Compound	System	Theory	Remark	Fermi level, counted upwards from the conduction band minimum, at which the ion takes two electrons and parts into a neutral O vacancy and a distant ion (charge +1) [eV]
F on O's site in amorphous In-Ga-Zn oxide (In:Ga:Zn = 1:1:2)	at an O site originally bonded to Ga at 1.84 Å, Ga at 1.88 Å, Zn at 1.97 Å	HSE06 (relaxed in HSE06)	a learned potential made the glass; not checked against measurements; one site in one model; includes a lasting rearrangement of the glass	0.55
single Cl-for-O substitution in an amorphous oxide with cation composition In:Ga:Zn = 5:1:3	first shell of the O site before the defect is introduced: Ga at 1.79 Å, Zn at 1.88 Å, In at 2.10 Å	DFT-HSE06	a learned potential made the glass; not checked against measurements; one site in one model	0.08